Computed values

rev-vdW-DF2 run on reaction CH3CH(CH3)NC(CH3)(O)NCH(CH3)CH3* → iPr-amd* + O* on Cu(111), iPr-amd: N,N'-diisopropylacetamidinate finished: length of the breaking C-O bond in the transition state = 1.65 Å, magnitude of the imaginary vibrational wavenumber at the saddle point, slab kept rigid = 323 1/cm, q_ads(TS), net Bader charge = -1.33 e, ZPVE correction to the forward barrier height = -0.02 eV
rev-vdW-DF2 run on loss of one O atom from adsorbed CCO to the Mo(321) surface, leaving C2* and O* finished: length of the breaking C-O bond in the transition state = 1.71 Å, magnitude of the imaginary vibrational wavenumber at the saddle point, slab kept rigid = 521 1/cm, q_ads(TS), net Bader charge = -1.99 e, ZPVE correction to the forward barrier height = -0.04 eV